DFT results

Crystal; Case; Method; Remark; d_min(Ti–N) [Å]; Largest bond length d(Ti–N) [Å]; Titanium–carbon bond distance to the adsorbate [Å]
bare TiN(100); "surface Ti atom (bonded to 5 N, and to C of the adsorbate; 0.1 Å below the adsorbate-free surface's top heavy atom) beside intact adsorbed MgCp2, coverage 0.86 per nm²"; r²SCAN+rVV10; partly dissociated, with a bond stretched by over 18%; 2.04; 2.14; 2.73